trigonal WMgN₂ [P3₁], H interstitial | r2SCAN meta-GGA | effective volume of one added hydrogen atom: 4.1 Å^3 | ΔM_tot of the cell on adding one H atom: 0.90 Bohr magnetons
Tl2Sr3O4 [P-3m1] | the study of doping limits (r2SCAN+rVV10, against HSE06's band edges) | p-type doping limit relative to the valence band maximum: 0.70 eV | n-type doping limit below the conduction band minimum: 0.22 eV | lower of the two doping limits, each measured into the gap from its band edge: 0.22 eV
triclinic Sn₁₅Cd₈MoMg₈As₃₁Se [P1] | r2SCAN+rVV10 | crystal density: 5.06 g cm⁻³ | energy above the lowest-energy combination of other phases: 50 meV atom⁻¹ | crystal binding energy relative to isolated atoms: 3.10 eV/atom
monoclinic V₂Ba₂Te₂O₁₁ [P2₁/m] | HSE06 hybrid DFT | theoretical direct band gap: 4.61 eV | theoretical energy gap including spin-orbit interaction: 4.57 eV
orthorhombic Al₃MoZr₂ [Cmcm] | r2SCAN meta-GGA | atomic volume: 18 Å³/atom
tetragonal Pd₂₀NiMn₅I₂ [P4mm] | r2SCAN meta-GGA | atomic volume: 16 Å³/atom
orthorhombic Co₂ZrScSi₂ [Pmc2₁] | r2SCAN meta-GGA | atomic volume: 15 Å³/atom
orthorhombic Ni₆NbZr (102) [Pmm2], NM calculation | GGA-PBEsol | surface energy: 2.5 J m⁻²
B-Ta2O5 [C2/c], neutral O vacancy | r2SCAN meta-GGA | net magnetic moment of the vacancy supercell relative to the pristine supercell: 0.00 Bohr magnetons
triclinic In₇Te₈Cl₅ [P1] | r2SCAN+rVV10 | G-modulus: 7 GPa | Young's modulus: 18 GPa
monoclinic ReTa₇La₄Rb₄O₂₈ [Cm] | r2SCANh | theoretical bandgap: 1.2 eV
monoclinic MoHf₃AlScN₆ [C2] | r2SCAN meta-GGA | net spin moment: 0.0 μ_B/atom
monoclinic Hf₂BaS₄ (001) [P2₁/m] | r2SCAN meta-GGA | surface energy: 0.6 J m⁻²
orthorhombic MoTaThO₆ [Pna2₁], gap: HSE06, wavelength: 589, thickness: 500 | r2SCAN+U+rVV10 with independent particles and HSE06's gap, where absorption reaches 1 per μm (remark: by direct transitions alone, 0.12 eV above the indirect gap) | optical absorption edge taken at α = 1 μm⁻¹: 3.02 eV
tetragonal YBa₂O₃ [P4/nmm] | r2SCAN+rVV10 (remark: the magnetic order is undecided) | net spin moment: 0.1 μ_B/atom
Re5CN [P-6m2] | r2SCAN meta-GGA | net spin moment: 0.0 μ_B/atom
K4ZnO3 [Cc], (001) surface | r2SCAN meta-GGA (remark: perhaps lowered by a distortion) | surface energy: 0.5 J m⁻²
Cs2Pd6B3 [P-3] | r2SCAN meta-GGA | atomic volume: 30 Å³/atom
tetragonal Pt₂PdCo [P4/mmm] | r2SCAN meta-GGA | formation energy from the elements: -0.1 eV/atom
ScZr2N [P-3m1] | r2SCAN meta-GGA | formation energy from the elements: -1.0 eV/atom
T′-PdLa₂O₄ | r2SCAN meta-GGA | formation energy from the elements: -2.8 eV/atom
Li2ZrCl6 [P42/mnm] | r2SCAN+rVV10 | crystal density: 2.65 g cm⁻³ | energy above the lowest-energy combination of other phases: 13 meV atom⁻¹ | crystal binding energy relative to isolated atoms: 4.05 eV/atom; vs expt.: Li2ZrCl6 (phase not stated): density 2.5 g/cm³ (298 K)
tetragonal BeW₂ [I4/mcm] | r2SCAN meta-GGA | formation energy from the elements: -0.1 eV/atom
orthorhombic RuSn₂SrBa₃O₁₀ [Cmmm] | r2SCAN meta-GGA (remark: the magnetic order is undecided) | largest atom-resolved magnetic moment: 1.20 Bohr magnetons | net magnetization: 0.10 T | abs((N_↑ − N_↓)/(N_↑ + N_↓)) at EF: 88 % | lowest energy among non-FM spin configurations, referenced to FM: 0.0 meV per magnetic atom